First-principles data

Q: What does LDA (VWN) give for a neutral vacant Rh site (VRh) in BaRhAl6 (No. 123) (32-atom cell)?
A: The density of states within about 0.4 eV of the Fermi energy is 0.376 states/eV per atom.

Task: estimate the GGA-PBEsol result for an Ag substitutional on Rh (AgRh) in ScMnRh2 (No. 123) (1 in 16).
Answer: substitution energy E_sub 1.3 eV

Q: What does HSE12 give for a neutral Ir-on-Sc antisite in Sc6IrO12 (R-3) (38-atom cell)?
A: The computed E_gap (HOMO-LUMO) is 1.602 eV, the net spin magnetisation per cell is 6 μ_B and the largest atomic spin magnetic moment is 1.125 μ_B.

Q: What does r²SCAN give for the (100) surface of CaHfIr (P4/nmm) (4.5 Å film)?
A: The work function is 2.6 eV.

Q: What does HISS give for a (11-20)-oriented Sn3P4 surface (No. 166) (8.2 Å film)?
A: The computed smallest direct gap is 0.457 eV.

Q: What does HISS give for a (110)-oriented GeSi2 surface (No. 141) (8.3 Å film, hydrogen-capped)?
A: The EA is 3.2 eV.

Task: estimate the rSCAN result for a (110)-oriented chalcopyrite CuGaSe2 surface (No. 122) (4.0 Å film).
Answer: EA 3.7 eV
In experiments on CuGaSe2 (I-42d), the electron affinity is 4 eV.

Q: What does GGA-PBEsol give for a (110)-oriented NbNiAl2 surface (No. 123) (10.1 Å film)?
A: The work function is 4.4 eV.

Task: estimate the HSE03 result for Ni3Te2Se4 (No. 12).
Answer: density of states within about 0.2 eV of the Fermi energy 0.442 states/eV per atom

Q: What does HSE give for HgZn2Cd2STe4 (No. 5) (remark: doubtful: it includes the strain energy of another functional's geometry)?
A: The enthalpy of mixing ΔH_mix from the I-4 end members HgZn4STe4 and HgCd4STe4 is 3.803 meV atom⁻¹.

Task: estimate the r²SCAN result for Mg8N4HF3 (R-3m).
Answer: hole eff. mass (directional harmonic avg.) 0.900 m_0 and median of the optical transition energies 8.112 eV

Task: estimate the r²SCAN result for Ti5Ge2Sb (No. 140).
Answer: cell length a 6.708 angstrom and lattice constant c 12.01 angstrom

Q: What does r²SCAN give for NbVNi12In2 (No. 139)?
A: The mean atomic volume is 12 Å^3/atom.

Task: estimate the PET-OMat-S (machine-learned potential) result for Ir4Pt4Cu3Ni3 (P1).
Answer: bulk elastic modulus 223 GPa

Task: estimate the r²SCAN result for Li substituting for Cu in Cu6MnO8 (I4/mmm) (1 in 12) (remark: doubtful: the result may have an error that comes from the set-up or the analysis).
Answer: largest atomic spin magnetic moment 3.471 μ_B

Task: estimate the r²SCAN result for CsK3Li2Sb2 (No. 6).
Answer: enthalpy of formation -0.6 eV atom⁻¹

Task: estimate the GGA-PBEsol result for a (101)-oriented tetragonal NaAlH4 surface (13.5 Å film).
Answer: EA 1.1 eV

Q: What does LDA (VWN) give for a (001) thin film of Au3Ag6In2 (about 10 Å thick (on the ordered crystal's own axes)) (remark: doubtful)?
A: The density of states within about 0.2 eV of the Fermi energy is 0.301 states/eV per atom.

Task: estimate the HSE result for a (001)-oriented Mn2Ni4Zn3 surface (No. 12) (22.1 Å film).
Answer: computed band gap Eg 0.0 eV

Q: What does r²SCAN give for a (100)-oriented CuZrP2 surface (No. 129) (5.3 Å film)?
A: The avg. NN distance rNN is 2.442 angstrom, the slab thickness between the outermost nuclei is 3.749 angstrom and the shortest interatomic contact is 2.273 angstrom.

Q: What does r²SCAN give for neutral antisite P on the Ga sublattice (PGa) (next to 3 As and 1 P) in Ga3PAsSb (No. 156) (36-atom cell) (remark: doubtful)?
A: The net spin magnetisation per cell is 0.125 μ_B and the largest atomic spin magnetic moment is 0.019 μ_B.

Task: estimate the HSE12s result for W3RuIr2 (No. 123).
Answer: density of states within about 0.2 eV of the Fermi energy 0.500 states/eV per atom

Q: What does GGA-PBEsol give for In2STe2 (No. 43)?
A: The computed largest eigenvalue gap in the neighborhood of the Fermi level is 1.070 eV and the computed E_gap (HOMO-LUMO) is 1.070 eV.

Q: What does r²SCAN give for a Ni substitutional on Ru (NiRu) (next to 3 Ir and 9 Ru) in Ru3Ir (No. 187) (1 in 27)?
A: The cell length a is 2.707 angstrom, the lattice constant c is 8.572 angstrom, the mean dopant-site bond length (CN = 12) is 2.679 angstrom and the ΔV_atom/V_atom is -0.454 %.